Calculated properties

half-Heusler ZrCoBi by r²SCAN => ρ_calc 10.09 g/cc, formation energy with respect to competing phases -94 meV atom⁻¹, atomization energy per atom 4.65 eV atom⁻¹
40 µm of 2H-GaN, doped to 2e15 cm⁻³ by PBE bands corrected to HSE06 with PBE electron-phonon scattering, in energy-diffusion and device equations => reverse breakdown voltage VBR 3950 V
CsPbOF in P4/nmm by r2SCAN+rVV10 => average volume per atom 28 Å^3/atom
KAl3Ti2O9 in P-3 by r²SCAN => ρ_calc 3.78 g/cc, formation energy with respect to competing phases 93 meV atom⁻¹, atomization energy per atom 6.23 eV atom⁻¹
NH-bridged silicon dimer with H2N (left) and Br (right) terminations at +1.5% strain by GGA-PBE => sum of the strain and steric energies 0.27 eV per dimer, IE 4.63 eV
Zr2InN MAX phase by r²SCAN => net magnetic moment μ 0.0 Bohr magnetons per atom
Zr2ReTc in Fm-3m, (331) surface by r2SCAN+rVV10 => work function 4.1 eV
PrRuSi in P4/nmm by r²SCAN (remark: 4f moments left out) => net magnetic moment μ 0.0 Bohr magnetons per atom